Ru₅Rh₇ [P2/m, no. 10], neutral Vac_Rh defect (next to 10 Rh and 2 Ru), supercell of 24 atoms, under ruthenium-rich conditions | SevenNet-0 (machine-learned potential) | defect formation enthalpy ΔHf 1.19 eV
Pd₆Ag₂Ge [P6̄2m, no. 189], neutral Ge_Ag defect, pure-element reservoirs, 27-atom supercell | DFT-r2SCAN | defect formation enthalpy ΔHf -1.20 eV
SrMnP [P4/nmm], neutral P-on-Mn antisite, 24-atom cell, from the pure elements | DFT-r2SCAN (remark: doubtful: it includes the strain energy of another functional's geometry) | defect formation enthalpy ΔHf 1.64 eV
Zr₂TiSn [P4/mmm, no. 123], neutral Vac_Ti defect, pure-element reservoirs, 32-atom supercell | DFT-HSE06 (remark: doubtful: it includes the strain energy of another functional's geometry) | defect formation enthalpy ΔHf 1.36 eV
Ti₂Ru₃Ga [P3̄m1, no. 164], neutral Ti_Ga defect, pure-element reservoirs, 36-atom supercell | DFT-PBEsol | defect formation enthalpy ΔHf -0.55 eV
MgPt₆Pd [Fm3̄m, no. 225], neutral Vac_Pt defect, pure-element reservoirs, 32-atom supercell | r²SCAN+SOC (remark: doubtful) | defect formation enthalpy ΔHf 1.46 eV
Sc₄BBrCl₄ [C2/m, no. 12], neutral Vac_Sc defect (next to 2 B, 2 Br and 2 Cl), pure-element reservoirs, 30-atom supercell | DFT-HSE06 (remark: doubtful: it includes the strain energy of another functional's geometry) | defect formation enthalpy ΔHf 2.60 eV
PtSeTe [P3̄m1, no. 164], neutral Se_Pt defect (next to 3 Se and 3 Te), pure-element reservoirs, 36-atom supercell | rVV10 | defect formation enthalpy ΔHf 1.42 eV
Pb₆SnS₃Se₄ [P1, no. 1], neutral S_Pb defect (site 1 of 6), pure-element reservoirs, 28-atom supercell | DFT-r2SCAN | defect formation enthalpy ΔHf 2.21 eV
Mg₅RhAg [P4/mmm, no. 123], neutral Vac_Mg defect (11-fold site), pure-element reservoirs, 28-atom supercell | DFT-r2SCAN | defect formation enthalpy ΔHf 0.55 eV
Sc₅Ga₂Si [Fmmm, no. 69], neutral Sc_Ga defect, pure-element reservoirs, 32-atom supercell | MS0 (remark: doubtful: it includes the strain energy of another functional's geometry) | defect formation enthalpy ΔHf 3.37 eV
La₂Pt₃NiIn₂ [P3m1, no. 156], neutral Ni_Pt defect (next to 3 In, 4 La, 1 Ni and 3 Pt), pure-element reservoirs, 32-atom supercell | DFT-PBEsol | defect formation enthalpy ΔHf 1.11 eV